DFT results

α-quartz GeO2 [P3121], Hf on Ge's site, charge +1, spin 1/2, about C1 symmetry, nucleus: Ge with 4 O at 1.72 to 1.74 Å, 4.33 Å from the atom with the most spin; hybrid DFT (HSE06) (remark: the sign means little, as η is near 1); e²qQ/h of ⁷³Ge: -10.9 MHz; asymmetry parameter of the electric-field-gradient (EFG) tensor: 0.92